Simulation summary

Within DD-r2SCAN, Ca at the Al position in sapphire (aluminum(III) oxide) (total magnetization (μB): 1 for q = 0, 0 for q = -1) (remark: from an extrapolated curve; such barriers missed their lab check, and real ones can be far lower) is found to have an Eb,p (classical, CC diagram, q = -1 before capture) of 0.08 eV.

Within r²SCAN, an In atom (bonded to 6 O; 3.88 Å from the defect) at interstitial H (charge -1; as a hydroxyl; nearest metals Zn at 2.6 Å, In at 2.6 Å, Zn at 3.0 Å, In at 3.0 Å and In at 3.2 Å) in a-In–Ga–Zn–O with cation ratio In:Ga:Zn = 5:1:3 (remark: such values missed their lab check, which had only other elements; a learned potential made the glass; it may ionize in a larger cell; metals trap two of the electrons, and in HSE06 such forms are almost never as stable as charge +1; includes a lasting rearrangement of the glass) is found to have a ¹¹⁵In quadrupolar coupling constant C_Q of -228 MHz and a quadrupole asymmetry parameter η of 0.80.

Within transition-state theory on ωB97M-V//r2SCAN+rVV10, the reaction Ru(C6H6)(chd) → Ru(C6H6)* + chd (Ru(C6H6)(chd) = (benzene)(1,3-cyclohexadiene)ruthenium) on a-Ta2O5 slab with 4.7 surface OH per nm² (lateral cell area 1.27 nm², under 10 Pa of gas) (remark: r2SCAN+rVV10 missed its lab check on sticking probabilities; a lower path may exist; one patch of a glass that a learned potential made; the saddle may be that of another motion; the slab has a lower form; with estimated vibrations) is found to have a log10 of the net turnover frequency in s⁻¹ at 150 °C, neglecting competing reactions of -15.7, a log10 of the net turnover frequency in s⁻¹ at 250 °C, neglecting competing reactions of -12.3, a log10 of the net turnover frequency in s⁻¹ at 350 °C, neglecting competing reactions of -10.6 and a log10 of the net turnover frequency in s⁻¹ at 450 °C, neglecting competing reactions of -9.3.

Within r2SCAN+rVV10, MoO2Cl2 adsorbed on a full inhibitor layer of butanal (bound by butanal → C4H7O* + ½ H2; 5.9 per nm²), less one molecule per cell, on clean (110) facet of Mo (supercell area of 1.54 nm²) (remark: not checked against measurements; the adsorbed precursor is ionized, so this holds only at about one per cell) is found to have a non-dissociative adsorption energy (negative if bound) of -0.82 eV.

The reaction Ru(dmpd)2 → C14H21Ru* + H* (by C-H scission; Ru(dmpd)2 = bis(2,4-dimethylpentadienyl)ruthenium) at a full inhibitor layer of acetic acid (bound by AcOH → C2H3O2* + ½ H2; 7.6 per nm²), less one molecule per cell, on bare Ru(0001) (1.57 nm² cell, gas at 10 Pa) was studied in transition-state theory on rev-vdW-DF2//r2SCAN+rVV10 (remark: not checked against measurements; with estimated vibrations), where its Arrhenius Ea of the reaction from the adsorbed state at 250 °C equals 1.86 eV, its log10 of the rate constant from the adsorbed state in s⁻¹ at 250 °C equals -5.5 and its log10 of the reaction probability at 250 °C equals -20.9.

the gas-phase ion-pair dissociation e⁻ + MnO2Cl → MnO2⁺ + Cl⁻ + e⁻ was studied in ωB97M-V//ωB97X-D3(BJ) (remark: not checked against measurements; the double hybrid and the other functionals disagree; a ground state's spin is unsure), where its minimum energy thermochemically required for the reaction at 0 K equals 9.82 eV.

Within scalar-relativistic CCSD(T), a pair of neutral H and Mn atoms in vacuum (lowest-energy state found, with respect to the isolated atoms) (remark: not checked against measurements; less sure, as one determinant describes the pair poorly) is found to have a two-body interaction energy at 1.1 Å separation of 1.771 eV, a two-body interaction energy at 1.2 Å separation of 0.428 eV and a two-body interaction energy at 1.3 Å separation of -0.423 eV.

The removal of one surface atom as InBr3(g) on InP(110) slab with 6.1 HBr per nm² adsorbed on its originally bare surface (cell area 1.47 nm²) was studied in r2SCAN+rVV10 (remark: not checked against measurements; a rebuilt layer, which a real surface needn't reach; an upper bound), where its E_removal (easiest site found, any ligands from the surface) equals 1.87 eV.

HfCl4 adsorbed on a full inhibitor layer of pyridine (bound by pyridine + H* → C5H6N*; 1.4 per nm²) on amorphous TiO2 with 4.1 OH per nm² (1.46 nm² cell) was studied in ωB97M-V//r2SCAN+rVV10 (remark: not checked against measurements; includes a rearrangement of the surface; one patch of a glass that a learned potential made; the reference layer relaxed to a lower form), where its non-dissociative adsorption energy (negative if bound) equals -1.84 eV.

Within vdW-DF2, SiF4 adsorbate on a clean NiSi(010) substrate, space group Pnma (No. 62, standard setting), b shortest (coverage 0.89 per nm², reacted: split into SiF3 (on Si) and F (on Si), 1 Si-F bond opened) (remark: not checked against measurements; the thin slab distorts; the surface is metastable, as it has a lower form; other products may be lower) is found to have a reactive adsorption energy E_ads vs. gas-phase adsorbate (more negative = stronger binding) of -0.86 eV.

7.4 HF per nm² adsorbed on hydroxylated wurtzite ZnO(0001) with 5.6 bridging OH per nm² (cell area 1.08 nm²) was studied in HSE06//r2SCAN+rVV10 (remark: a rebuilt layer, which a real surface needn't reach; the polar slab has an unscreened field), where its Ev of the slab's upper half relative to E_vac equals -7.02 eV and its conduction band minimum of the slab's upper half relative to vacuum equals -3.99 eV.

the gas-phase reaction ZnMe(iPr) → ZnHMe + propene was studied in ωB97M(2)//PBE0-D3(BJ) (remark: not checked against measurements), where its Δ‡H at 298 K (one step) equals 194.3 kJ mol⁻¹.

Within r2SCAN+rVV10//rev-vdW-DF2, the reaction CH3N* → CH3* + N* on Si-terminated Mo5Si3(110) (remark: the same calculation in rev-vdW-DF2 missed its lab check) is found to have an activation energy from the adsorbed reactant of 2.40 eV.

Within r2SCAN ΔSCF on r2SCAN+rVV10 geometries, a C atom (bonded to 2 O and C) of intact adsorbed EtCOOH on dried amorphous SiO2, with strained, exposed Si and 1.4 free OH per nm² (coverage 0.69 per nm²) (remark: its lab check passed, but had no case like this; one small patch, and a learned potential made the glass; the surface is metastable, as it has a lower form; at best metastable, as a reacted form is lower; less sure, as electrons probably drifted into a level that the hole pulls down) is found to have a C 1s binding energy (referenced to the vacuum level of the adsorbate-free surface, calibrated to one measured line) of 295.83 eV.

Within PBE0-D3(BJ)//ωB97X-D3(BJ), the gas-phase dissociative electron attachment e⁻ + FeCp(SiH3)(CO)2 → Fe(SiH3)(CO)2⁻ + Cp (remark: not checked against measurements; the double hybrid and the other functionals disagree) is found to have a minimum energy thermochemically required for the reaction at 0 K of 2.05 eV.

an adsorbed SiH layer on Si-terminated h-MoSi2(10-11) (A = 1.07 nm²) was studied in r2SCAN+rVV10//rev-vdW-DF2 (remark: not checked against measurements), where its mean formation energy per adsorbate at 0.9 per nm², against SiH4(g) and H2(g) equals -0.91 eV, its mean formation energy per adsorbate at 3.7 per nm², against SiH4(g) and H2(g) equals -0.85 eV, its mean formation energy per adsorbate at 5.6 per nm², against SiH4(g) and H2(g) equals -0.71 eV, its mean formation energy per adsorbate at 7.5 per nm², against SiH4(g) and H2(g) equals -0.57 eV, its mean formation energy per adsorbate at 9.4 per nm², against SiH4(g) and H2(g) equals -0.42 eV and its mean formation energy per adsorbate at 11.2 per nm², against SiH4(g) and H2(g) equals -0.34 eV.